We ran GAM on monoclinic Re3MnCa2O16 in Cm (remark: doubtful) and found that its average electron effective mass is 7.56 m_e.
When monoclinic V2SrO6 in C2/m is calculated with r2SCAN (remark: doubtful), the average electron effective mass is 1.93 m_e.
We ran WC on monoclinic ordered MgAl0.5In1.5Te4 in C2 and found that its average electron effective mass is 0.14 m_e.
We ran r²SCAN+D3(BJ)-ATM on orthorhombic NaH3O2 in Pbca and found that its average electron effective mass is 0.50 m_e.